Computed values

harmonic transition-state theory on RPBE//rev-vdW-DF2 gives the reaction Zn(acac)* → Zn* + acac* on Rh(111) (acac: acetylacetonate) a log10 of the forward rate constant in s⁻¹ (200 °C) of 6.3, a log10 of the forward rate constant in s⁻¹ (300 °C) of 7.3, a log10 of the forward rate constant in s⁻¹ (400 °C) of 8.1 and a log10 of the backward rate constant in s⁻¹ (300 °C, per site at unit coverages) of 9.8. r2SCAN+rVV10 predicts that B-substituted Al$_{0.67}$Sc$_{0.33}$N in the layered hexagonal phase, kept flat, with B at 16.7% cation-site occupancy (in-plane lattice fixed to that of wurtzite (0001) at -1% biaxial strain, one Al$_{24}$Sc$_{16}$B$_{8}$N$_{48}$ special quasirandom structure) has an effective coordination number of Al of 3.5, a mean bond length of Al of 1.854 Å, an effective coordination number of Sc of 4.1, a mean bond length of Sc of 2.059 Å, an effective coordination number of B of 2.6 and a mean bond length of B of 1.438 Å. HSE06 (partly with r2SCAN force constants) + T-matrix and Boltzmann transport predicts that $\mathrm{Ru_{Al}}$ in AlAs (defects of charge +1 at 1×10²⁰ cm⁻³, 300 K, single-mode relaxation time approximation, no scattering by free electrons or holes) (remark: the same calculation in r2SCAN missed its lab check on dopants that give free carriers; the defect's scattering is probably a little low) has a phonon frequency (below which 50% of the heat is carried) of 1.8 THz and a phonon mean free path (below which 50% of the heat is carried) of 260 nm. HSE06 ΔSCF on r2SCAN+rVV10 geometries gives an S atom (bonded to H and C, and to Ga of the surface) of intact adsorbed EtSH on bare GaAs(110) (coverage 0.74 per nm²) (remark: its lab check passed, but had no case like this) a core-level S 2p3/2 binding energy (from the vacuum level of the adsorbate-free surface, calibrated to one measured line) of 168.60 eV. r2SCAN+rVV10 gives the monoclinic polymorph of ZrO$_{2}$ (P21/c) with 12.5% overall cation-site Ge occupancy built up by filling adjacent cation layers in turn parallel to the bc plane of the polar phase (no applied stress or strain, modeled with a Zr$_{28}$Ge$_{4}$O$_{64}$ cell) (remark: not checked against measurements) an energy relative to the polar Pca21 phase of -16.8 meV per formula unit. B2GP-PLYP-D3(BJ)//ωB97X-D3(BJ) predicts that the reaction InF$_{2}$(OH)(g) + e⁻ → InF$_{2}$⁻(g) + OH(g) (remark: not checked against measurements) has a thermochemical threshold energy at 0 K of 0.17 eV. DFT-LDA predicts that antipolar orthorhombic (Pbca) ZrO2 with Y on 6.25% of the cation sites and Ta on 6.25% of the cation sites (clamped to the polar phase's (001) plane at +2% biaxial strain, in its own lowest orientation, one quasi-random Zr28Y2Ta2O64 cell) (remark: not checked against measurements) has an energy relative to the polar Pca21 film of -20.5 meV per formula unit. DD-PBE0 on r2SCAN geometries gives an extra Cu atom in amorphous fluorosilicate glass (SiOF) with 7% F (charge state +1, averaged over cells) (remark: not checked against measurements; the glass is a bond-switching model) a barrier to migrate 10 Å from its lowest site of 0.53 eV.